| formula | space group | theory | remark | magnetization M [Bohr magnetons per atom] |
|---|---|---|---|---|
| InVO4 | Cmcm | PBE0 | - | 0.0 |
| Nd4Ni7In8 | Cmmm | DFT-r2SCAN | 4f moments left out | 0.0 |
| Ag5Ga2 | C2/c | DFT-r2SCAN | - | 0.0 |
| Ti2ZnO | Cmcm | DFT-r2SCAN | the magnetic order is undecided | 0.0 |
| Zn15SnO16 | Cm | B3LYP | - | 0.0 |
| NiSc7W12O48 | P1 | DFT-r2SCAN | the magnetic order is undecided | 0.0 |
| Bi12Sc11InO48 | C2 | HSEsol | - | 0.0 |
| Mn3CoSi4 | R3 | DFT-PBEsol | - | 0.2 |
| PrMg2Ni7Al2 | R-3m | DFT-r2SCAN | 4f moments left out | 0.0 |
| UO3 | Pm-3m | r²SCAN+U | - | 0.0 |
| Sr7Cu16ZnO24 | C2 | r²SCAN+U | - | 0.0 |
| AgMg2AlTe4 | I-42m | r²SCAN+rVV10 | - | 0.0 |
| Ba2Ru3O10 | C2/m | DFT-r2SCAN | - | 0.0 |
| AgPS | I-4 | r²SCAN+rVV10 | - | 0.0 |
| Sb3TeS2 | P-3m1 | r²SCAN+D4 | - | 0.0 |
| Hf2NbIn | P4/mmm | r²SCAN+rVV10 | - | 0.0 |